## Pd2Si in P-62m, Sb migration by the interstitial mechanism
optB86b-vdW on r2SCAN geometries results
remark: not checked against measurements; a lower, disordered structure isn't counted
migration barrier (along [001]): 3.16 eV
upper bound on the migration barrier (in all three dimensions): 3.62 eV
solution energy at the highest saddle (against bulk Sb): 4.39 eV